Computed values

Crystal & Method & d$_{min}$(In-C) to the leaving ligand in the reactant [Å] & Longest In-C contact to the leaving ligand before dissociation, in the reactant [Å] & Total Wiberg-Mayer bond order to the leaving ligand & Relaxed bond force constant k$_{relaxed}$ for the bond that dissociates [N/m] & net Bader charge on the leaving group in the reactant [e] & Electronic bond dissociation energy without fragment relaxation [kJ/mol] \\
\hline
gas-phase reaction In(allyl)Me2 → InMe2 + allyl & PBE0-D3(BJ) & 2.201 & 3.384 & 0.90 & 157 & -0.45 & 252 \\